Calculated properties

[HISS] Sn2Ge3Te5 [Cm], (010) surface, 4.3 Å film: calculated energy gap = 0.91 eV
[PET-OMAD-S (machine-learned potential)] Cr3Si-type Nb3Si, palladium substitutional on niobium, 1 out of 24: energy of substitution = -0.15 eV
[r2SCAN] orthorhombic NiZnGeO4 [Cmcm], fluorine substitutional on oxygen (3-fold site), doped with 4.17% fluorine (remark: not the ground state; doubtful: the moment doesn't fit the electron count, so bands are partly filled on this k-mesh): M_tot per cell = 11.52 μ_B, maximum atom-resolved spin moment = 1.683 μ_B
[r2SCAN] TaV5W4 [P4/mmm], (110) surface, 8.7 Å film: surface formation energy = 2.96 J m⁻²
[HISS] rhombohedral ordered Ga0.5Al0.5Bi [R3m], (11-20) face, 9.0 Å thick layer (remark: doubtful: it includes the strain energy of another functional's geometry): surface formation energy = 0.45 J m⁻²
[PBEsol] tetragonal Cu8Al [I4/mmm]: average volume per atom = 11.6 Å³/atom
[vdW-DF-cx] tetragonal BaSr2GaO4F [I4/mcm], lead substitutional on gallium, 1 out of 4: M_tot per cell = 1.003 μ_B, maximum atom-resolved spin moment = 0.157 μ_B
[Stillinger-Weber (force field)] rhombohedral Zn7S2Te5 [R3m]: polycrystalline shear modulus in the Voigt-Reuss-Hill approximation = 30.26 GPa, VRH-averaged elastic modulus E = 80.44 GPa, elastic modulus C11 = 137.0 GPa, elastic modulus C12 = 67.32 GPa, elastic modulus C13 = 49.52 GPa, elastic modulus C33 = 108.4 GPa
[PBEsol] tetragonal LaSnSe [P4/nmm], neutral selenium on the tin site, supercell size: 24 atoms, reference: pure elements (remark: doubtful): ΔE_f = -1.00 eV
[HSE06] hexagonal K3Bi [P63/mmc], (0001) face, 10.9 Å thick layer: IP = 2.59 eV
[HSE06] monoclinic Ti3MnO8 [Cm]: magnetization M = 0.25 μ_B/atom
[SevenNet-0+D3(BJ) (machine-learned potential)] WMo4S5Se5 [Cm], sheet, 2 layers: cleavage energy E_cl = 0.50 J m⁻²
[MACE-MPA-0+D3(BJ) (machine-learned potential)] Sr8N4O [F-43m], (001) surface, 5.4 Å film: surface formation energy = 0.44 J m⁻²
[r2SCAN] monoclinic ordered Cs0.5K0.5ZnSb0.5P0.5 [C2/m]: D_calc = 4.205 g/cm^3, ⟨d_NN⟩ = 2.818 Å, unit-cell parameter a = 23.57 Å, b = 4.302 Å, c-axis length = 7.478 Å, conventional unit-cell parameter β = 108.4 degrees
[rVV10] trigonal Hf2ZrS4Te2 [P-3m1], neutral tellurium vacancy, supercell size: 36 atoms, reference: pure elements: ΔE_f = 2.73 eV
[PBEsol] CaMgSbI, sheet: IP = 5.21 eV
[PBEsol] CaLaPd4Ga2 [P-6m2], (11-20) surface, 10.9 Å film: electron work function = 3.66 eV
[r2SCAN] LiH2N, neutral Li vacancy in a sheet, 48-atom cell: thickness d from the bottommost to the topmost atom = 3.907 Å, maximum atomic displacement in the host lattice = 0.774 Å
[r2SCAN+SOC] rhombohedral Ru [R-3m], (11-20) face, 6.7 Å thick layer (remark: doubtful: it includes the strain energy of another functional's geometry): surface formation energy = 3.40 J m⁻²
[HSE06+BSE] trigonal ordered InSn0.5Si0.5O3 [P31m]: reflectance at 589 nm = 13.26 %, index of refraction n for 589 nm light = 2.145
[HSE06] monoclinic K2YScTe4 [P2/m], neutral yttrium vacancy, supercell size: 32 atoms (remark: doubtful): M_tot per cell = 3 μ_B
[PET-OMat-S (machine-learned potential)] tetragonal Hf3TaFe4 [P4/mmm]: average volume per atom = 15.1 Å³/atom
[vdW-DF3-opt2] tetragonal SrCa2Au [P4mm], (110) face, 10.6 Å thick layer: density of states N(E) averaged over approximately E_F ± 0.2 eV = 0.931 states/eV per atom
[HSE06] tetragonal Ta2Nb2CrN5 [I4mm], (110) face, 6.5 Å thick layer (remark: not the ground state): calculated energy gap = 0.00 eV
[HSE06] HfZr2MoC4 [C2/m], (010) surface, 6.4 Å film (remark: doubtful: it includes the strain energy of another functional's geometry): surface formation energy = 3.10 J m⁻²
[r2SCAN+SOC] TiTaB3 [Cmcm], (001) surface, 10.7 Å film: density of states N(E) averaged over approximately E_F ± 0.2 eV = 0.287 states/eV per atom
[HSE06] tetragonal SrMnRhGe2 [I-4m2] (remark: doubtful: it includes the strain energy of another functional's geometry): formation energy = -0.57 eV per atom
[HSE06] NbGaF6 [R-3], V substituting for Nb, 1 in 4 (remark: doubtful): calculated largest E_g near the Fermi energy = 2.601 eV
[r2SCAN] trigonal BeCdSSe [P3m1], (11-20) face, 9.5 Å thick layer: electron affinity χ = 3.46 eV
[vdW-DF3-opt2] trigonal ZrTa3Al2C2 [P3m1], (11-20) face, 7.8 Å thick layer (remark: doubtful: it includes the strain energy of another functional's geometry): surface formation energy = 2.86 J m⁻²
[LDA] monoclinic ordered Pb4Se2.5S0.5 [C2/m]: density of states N(E) averaged over approximately E_F ± 0.4 eV = 0.355 states/eV per atom
[HSE06] monoclinic Ca2ScSbO6 [P21/c], (010) face, 5.6 Å thick layer: electron affinity χ = 2.37 eV